Computed values

| formula | space group | method | remark | result |
|---|---|---|---|---|
| Mg3Cd2ZnS6 | P3m1 | PET-OMat-S+D3(BJ) (machine-learned potential) | - | elastic constant C44 16.39 GPa; ν_VRH 0.365; longitudinal sound speed in the polycrystalline material 5.017 km s⁻¹; polycrystalline transverse sound velocity 2.316 km s⁻¹; Debye temperature from elastic constants 274.1 K |
| WVRu6 | P-6m2 | PET-MAD-S 1.6 (machine-learned potential) | - | elastic constant C44 94.31 GPa; ν_VRH 0.326; longitudinal sound speed in the polycrystalline material 5.464 km s⁻¹; polycrystalline transverse sound velocity 2.780 km s⁻¹; Debye temperature from elastic constants 386.9 K |
| KBrF2 | P63/mmc | LDA | - | elastic constant C44 -3.71 GPa |
| PtCu4 | I4/m | PET-OMat-S (machine-learned potential) | - | elastic constant C44 70.00 GPa; ν_VRH 0.363; longitudinal sound speed in the polycrystalline material 4.390 km s⁻¹; polycrystalline transverse sound velocity 2.037 km s⁻¹; Debye temperature from elastic constants 292.9 K |
| Na2MgSnBr6 | R3 | MACE-MPA-0 (machine-learned potential) | - | elastic constant C44 10.32 GPa; ν_VRH 0.319; longitudinal sound speed in the polycrystalline material 3.095 km s⁻¹; polycrystalline transverse sound velocity 1.595 km s⁻¹; Debye temperature from elastic constants 169.3 K |
| ordered Mg0.6Zn0.4Se | I-4m2 | PET-MAD-S 1.6 (machine-learned potential) | - | elastic constant C44 28.20 GPa; ν_VRH 0.320; longitudinal sound speed in the polycrystalline material 4.486 km s⁻¹; polycrystalline transverse sound velocity 2.310 km s⁻¹; Debye temperature from elastic constants 263.9 K |
| ordered Cs0.5Na2.5Bi | P3m1 | PET-MAD-S 1.6 (machine-learned potential) | - | elastic constant C44 6.23 GPa; ν_VRH 0.208; longitudinal sound speed in the polycrystalline material 2.561 km s⁻¹; polycrystalline transverse sound velocity 1.555 km s⁻¹; Debye temperature from elastic constants 153.5 K |
| Ti4Ru4C3N | I4mm | MACE-MPA-0 (machine-learned potential) | - | elastic constant C44 126.2 GPa; ν_VRH 0.269; longitudinal sound speed in the polycrystalline material 7.465 km s⁻¹; polycrystalline transverse sound velocity 4.198 km s⁻¹; Debye temperature from elastic constants 618.0 K |
| Sn3Ge2C | I-4m2 | SevenNet-0 (machine-learned potential) | doubtful: it relaxed to a cell whose proportions differ from the given one's by over 8% | elastic constant C44 11.72 GPa; ν_VRH 0.412; empirical-model Hv 1.683 GPa; longitudinal sound speed in the polycrystalline material 3.584 km s⁻¹; polycrystalline transverse sound velocity 1.383 km s⁻¹; Debye temperature from elastic constants 161.0 K |
| SrMgSi3 | I-4m2 | PET-MAD-S 1.6 (machine-learned potential) | - | elastic constant C44 7.38 GPa; ν_VRH 0.403; longitudinal sound speed in the polycrystalline material 4.849 km s⁻¹; polycrystalline transverse sound velocity 1.953 km s⁻¹; Debye temperature from elastic constants 239.5 K |
| Nb2CuSn | P4/mmm | SevenNet-l3i5 (machine-learned potential) | - | elastic constant C44 68.76 GPa; ν_VRH 0.380 |
| Pt3Pd2 | P-3m1 | SevenNet-l3i5 (machine-learned potential) | - | elastic constant C44 46.50 GPa; ν_VRH 0.373; longitudinal sound speed in the polycrystalline material 3.992 km s⁻¹; polycrystalline transverse sound velocity 1.796 km s⁻¹; Debye temperature from elastic constants 241.2 K |